Simulation summary

Crystal & Space group & System & Theory & Remark & Gallium-69 hyperfine parameter along the principal axis of weakest coupling [MHz] & Gallium-69 hyperfine parameter along the principal axis of second-strongest coupling [MHz] & ⁶⁹Ga A-tensor eigenvalue of largest magnitude [MHz] \\
\hline
wurtzite gallium nitride & - & substitutional Sc on the Ga site next to substitutional Mn on the Ga site (Sc_Ga–Mn_Ga), charge +2, spin 1, about Cs symmetry, nucleus: Ga with 4 N at 1.92 to 2.04 Å, 3.21 Å from the atom with the most spin, mean of 2 alike & hybrid DFT (HSE06) & the isotropic part lacks core polarization & 23.8 & 24.0 & 29.2 \\
wurtzite AlN & P63mc & Ga on Al's site next to Li on Al's site, charge +1, spin 3/2, about Cs symmetry, nucleus: Ga with 4 N at 1.92 to 1.96 Å, part of the defect, 3.8 Å from the atom with the most spin & hybrid DFT (HSE06) & the isotropic part lacks core polarization & -29.3 & -33.7 & -34.0 \\
β-gallium oxide & - & interstitial O next to substitutional Zr on the Ga site (Oᵢ–Zr_Ga), charge 0, spin 1/2, on the Ga site with 6 O at a mean 2.00 Å, about C1 symmetry, nucleus: Ga with 6 O at 1.86 to 2.18 Å, 3.35 Å from the atom with the most spin & hybrid DFT (HSE06) & this charge is never the stable one; the isotropic part lacks core polarization & -27.9 & -30.5 & -30.7 \\
InGaZnO4 & P2/m & Rh on Ga's site, Ga and Zn ordered in rows, charge -1, spin 1/2, about Cs symmetry, nucleus: Ga with 5 O at 1.92 to 1.98 Å, 3.1 Å from the atom with the most spin & hybrid DFT (HSE06) & the isotropic part lacks core polarization & -12.1 & -13.3 & -13.5 \\
zinc-blende GaAs & F-43m & Si on Ga's site next to interstitial H, charge +1, spin 1/2, about C3v symmetry, nucleus: Ga with 4 As at 2.44 to 2.46 Å, 5.88 Å from the atom with the most spin, mean of 3 alike & hybrid DFT (HSE06) & this charge is never the stable one; the isotropic part lacks core polarization & 39.5 & 39.8 & 50.2 \\
zinc-blende gallium phosphide & F-43m, no. 216 & substitutional Sn on the P site (Sn_P), charge +1, spin 1, about C3v symmetry, nucleus: Ga with 3 P at 2.35 Å and 1 Sn at 2.53 Å, 2.53 Å from the atom with the most spin & hybrid DFT (HSE06) & the ground state is unsure; rough, as it's sensitive to the k-mesh; the isotropic part lacks core polarization & -48.1 & -48.1 & -53.3 \\
baddeleyite (zirconia) & - & substitutional Ga on the Zr site next to substitutional Ga on the Zr site (Ga_Zr–Ga_Zr), charge -1, spin 1/2, about C1 symmetry, nucleus: Ga with 4 O at 1.91 to 1.94 Å, part of the defect, 2.61 Å from the atom with the most spin & hybrid DFT (HSE06) & this charge is never the stable one; the isotropic part lacks core polarization & -45.6 & -45.9 & -48.8 \\